* free pair of neutral germanium and yttrium atoms, lowest state found, impact parameter b = 0, vs. E_cm: scalar-relativistic MP2 (remark: not checked against measurements) classical turning point at 1 eV 1.950 Å, classical turning point at 3 eV 1.838 Å, classical turning point at 30 eV 1.384 Å, classical turning point at 100 eV 1.096 Å, classical turning point at 300 eV 0.840 Å, classical turning point at 1000 eV 0.614 Å
* single gas-phase pair of neutral O atoms, lowest state found, impact parameter b = 0, vs. E_cm: scalar-relativistic PBE0 (remark: not checked against measurements) classical turning point at 3000 eV 0.1376 Å
* free pair of neutral niobium and bismuth atoms, lowest state found, impact parameter b = 0, vs. E_cm: scalar-relativistic r²SCAN (remark: not checked against measurements) classical turning point at 1000 eV 0.747 Å, classical turning point at 3000 eV 0.544 Å
* an isolated pair of neutral Si and Rb atoms, lowest electronic state found, head-on collision, by centre-of-mass energy: scalar-relativistic ωB97M-V (remark: not checked against measurements) classical turning point at 1 eV 2.221 Å, classical turning point at 3 eV 1.973 Å, classical turning point at 10 eV 1.642 Å, classical turning point at 30 eV 1.347 Å, classical turning point at 100 eV 1.032 Å, classical turning point at 300 eV 0.744 Å
* free pair of neutral palladium and bismuth atoms, lowest state found, impact parameter b = 0, vs. E_cm: scalar-relativistic LDA (remark: not checked against measurements) classical turning point at 300 eV 1.015 Å, classical turning point at 1000 eV 0.761 Å, classical turning point at 3000 eV 0.559 Å
* free pair of neutral xenon and rhenium atoms, lowest state found, impact parameter b = 0, vs. E_cm: scalar-relativistic r²SCAN (remark: not checked against measurements) classical turning point at 300 eV 1.019 Å, classical turning point at 1000 eV 0.760 Å, classical turning point at 3000 eV 0.559 Å
* an isolated pair of neutral Mn and Rb atoms, lowest electronic state found, head-on collision, by centre-of-mass energy: scalar-relativistic PBE0 (remark: not checked against measurements) classical turning point at 1000 eV 0.574 Å, classical turning point at 3000 eV 0.3962 Å
* free pair of neutral antimony and iodine atoms, lowest state found, impact parameter b = 0, vs. E_cm: scalar-relativistic ωB97M-V (remark: not checked against measurements) classical turning point at 1 eV 2.135 Å, classical turning point at 3 eV 2.040 Å, classical turning point at 10 eV 1.848 Å, classical turning point at 30 eV 1.598 Å, classical turning point at 100 eV 1.282 Å, classical turning point at 300 eV 1.013 Å
* free pair of neutral lead and bismuth atoms, lowest state found, impact parameter b = 0, vs. E_cm: scalar-relativistic LDA (remark: not checked against measurements) classical turning point at 300 eV 1.089 Å, classical turning point at 1000 eV 0.828 Å, classical turning point at 3000 eV 0.616 Å
* free pair of neutral lanthanum and hafnium atoms, lowest state found, impact parameter b = 0, vs. E_cm: scalar-relativistic LDA (remark: not checked against measurements) classical turning point at 300 eV 0.995 Å, classical turning point at 1000 eV 0.748 Å, classical turning point at 3000 eV 0.554 Å
* free pair of neutral scandium and cobalt atoms, lowest state found, impact parameter b = 0, vs. E_cm: scalar-relativistic r²SCAN (remark: not checked against measurements; r2SCAN's free Co atom has a configuration that isn't the lowest in CCSD(T)) classical turning point at 1 eV 1.409 Å, classical turning point at 3 eV 1.357 Å, classical turning point at 10 eV 1.247 Å, classical turning point at 30 eV 1.094 Å, classical turning point at 100 eV 0.883 Å
* an isolated pair of neutral Ne and Re atoms, lowest electronic state found, head-on collision, by centre-of-mass energy: scalar-relativistic CCSD(T) (remark: not checked against measurements) classical turning point at 300 eV 0.721 Å